Simulation summary

K2Ac2US6 (C2/m) by r2SCAN+rVV10 => mean Bader charge (K) 0.82 e, mean Bader charge (Ac) 2.06 e, mean Bader charge (U) 2.15 e, mean Bader charge (S) -1.32 e
Ga3Al11 (Immm) by DFT (r2SCAN) => mean Bader charge (Ga) -0.51 e, mean Bader charge (Al) 0.14 e